Computed values

At the r2SCAN on HSE06 geometries level, a Cl_C-B_C pair in 4H-SiC (P6_3mc, #186) (4H polytype, charge -1, spin 1/2, on the hexagonal site of C and the quasi-cubic site of C, about C1 symmetry, nucleus: Si with 3 C at 1.83 to 1.84 Å, 1 Cl at 2.45 Å and 3 Si at 2.64 to 2.65 Å, with the most spin) (remark: the isotropic part lacks core polarization) shows a Fermi-contact hyperfine coupling a for silicon-29 of -154 MHz and a ²⁹Si dipolar hyperfine coupling T (A∥ = a_iso + 2T) of -43.6 MHz.